First-principles data

At the DFT-r2SCAN level, the (2 1 1) surface of Rh-Fe-Ga compound Rh₂FeGa (Fm3̄m) shows a work function of 4.35 eV.
According to DFT-r2SCAN, Na₂LiSi₂B₆ (P3̄m1) has a shear modulus of 50 GPa and a Young's modulus of 120 GPa.
At the DFT-r2SCAN level, Cs3Rb2AgP2 (P63/mmc) shows a net magnetic moment of 0.00 μB per atom.
At the DFT-r2SCAN level, LiCuZn4Al2O8 (Pm) shows a net magnetic moment of 0.00 μB per atom.